Sc3CuO [Pm-3m] was studied in r2SCAN+rVV10, where its cell volume per atom equals 16.0 Å³ per atom.
Bi2AsS2 [P-1, #2] was studied in G0W0@r2SCAN, where its computed E_g^QP (G₀W₀) equals 1.00 eV.
Within r2SCAN, V2AlB6 [P6/mmm, #191] is found to have an average surface energy of the equilibrium crystal shape of 2.05 J m⁻², a flatness of the equilibrium crystal shape of 1.722, an elongation of the Wulff polyhedron of 1, an equilibrium crystal shape (ECS) sphericity Ψ of 0.89 and an E_f of a 5 nm nanoparticle of -0.369 eV per atom.
ZrTa3C4 (100) [I4/mmm, #139] was studied in BEEF-vdW, on RPBE's structures, where its energy of adsorption E_ad of hydrogen at the BEEF-vdW level equals 0.16 eV.
LaBi3Te6 [C2/m, #12] was studied in r2SCAN, where its magnetization M equals 0.00 μB/atom.
KLiSe [P4/nmm, #129] was studied in r2SCAN+rVV10, where its calculated density equals 2.89 g cm⁻³, its decomposition energy (negative if stable) equals -59 meV atom⁻¹ and its cohesive energy (E_coh) equals 3.16 eV per atom.
Within r2SCAN+rVV10, Cu2PdTe6 (11-20) [P-31m, #162] is found to have a work function φ of 4.66 eV.
RbCu3S2 [C2/m, #12] was studied in r2SCAN+rVV10, where its modulus of rigidity (G) equals 24 GPa and its modulus of elasticity equals 63 GPa.
Within r2SCAN+rVV10, Ta3Cu2 (110) [I4/mmm, #139] is found to have a work function φ of 4.87 eV.
Within r2SCAN, CdZn2Se3 [Cc, #9] is found to have a modulus of rigidity (G) of 24 GPa and a modulus of elasticity of 63 GPa.
Within r2SCAN, the (110) surface plane of purple plague (AuAl2) is found to have a work function φ of 4.63 eV.
Within HSE06, PtSnS [Pca21, #29] is found to have a computed minimum direct band gap of 1.22 eV.
LaAu3 (10-10) [P63/mmc, #194] was studied in r2SCAN (remark: on (10−10), N next to La, H to Au and La), where its r2SCAN NH3* dissociation barrier equals 1.42 eV, its DFT-r2SCAN reaction barrier for NH3 dissociation starting from the free molecule and clean surface equals 0.58 eV and its energy of the NH3 dissociation transition state with the r2SCAN functional equals 0.576 eV.
Zr6Ni16Si7 (110) [Fm-3m, #225] (spin polarisation off) was studied in r2SCAN, where its surface energy per unit area equals 2.28 J m⁻².
HgGa4As4S [Cm, #8] was studied in r2SCAN, where its magnetization M equals 0.00 μB/atom.
Within r2SCAN+rVV10, Tl16Hg7NbTe16 [P1] is found to have a bulk elastic modulus of 23 GPa.